Calculated properties

Formula	System	Theory	Remark	Thermochemical threshold energy at 0 K [eV]
gas-phase dissociative electron attachment e⁻ + GeMe2Cl2 → GeMeCl2⁻ + CH3	-	PBE0-D3(BJ)//ωB97X-D3(BJ)	not checked against measurements	0.51
the gas-phase dissociative electron attachment e⁻ + HfClBr2 → HfBr2⁻ + Cl	-	CCSD(T)//ωB97X-D3(BJ)	not checked against measurements	3.66
electron-induced dipolar dissociation of gaseous OsO3 into O⁻ and OsO2⁺	-	r2SCAN-D4//ωB97X-D3(BJ)	not checked against measurements	14.74
gas-phase ion-pair formation e⁻ + ZrCpBr → ZrCp⁺ + Br⁻ + e⁻	-	PBE0-D3(BJ)//ωB97X-D3(BJ)	not checked against measurements	7.07
gas-phase dissociative electron attachment e⁻ + Mo(tBu)F5 → MoF5⁻ + tBu	-	ωB97M-V//ωB97X-D3(BJ)	not checked against measurements	-2.47
gas-phase ion-pair formation e⁻ + GaMe3(NH3) → GaMe2(NH3)⁺ + CH3⁻ + e⁻	-	ωB97M-V//ωB97X-D3(BJ)	not checked against measurements	8.17
gas-phase dipolar dissociation e⁻ + PtS → Pt⁺ + S⁻ + e⁻	-	B2GP-PLYP-D3(BJ)//ωB97X-D3(BJ)	not checked against measurements; includes a large, rough spin-orbit shift	11.04
gas-phase ion-pair formation e⁻ + 2-C4F8 → CF3CFCF⁺ (rearranged) + CF3⁻ + e⁻	parent molecule: (E)-octafluoro-2-butene	B2GP-PLYP-D3(BJ)//ωB97X-D3(BJ)	not checked against measurements	10.06
gas-phase dissociative ionization e⁻ + GeMe3(OH) → GeMe3⁺ + OH + 2 e⁻	-	CCSD(T)//ωB97X-D3(BJ)	not checked against measurements	10.97
dissociative attachment of a free electron to CuH2 (gas phase, products CuH⁻ and H)	-	ωB97M-V//ωB97X-D3(BJ)	not checked against measurements; the double hybrid and the other functionals disagree	0.98
HfHF2 + H⁺ + 2e⁻ channel in the electron ionization of gas-phase HfH2F2	-	ωB97M-V//ωB97X-D3(BJ)	not checked against measurements	16.91
gas-phase dissociative ionization e⁻ + AlEt2Cl → AlEtCl⁺ + C2H5 + 2 e⁻	-	PBE0-D3(BJ)//ωB97X-D3(BJ)	not checked against measurements	10.00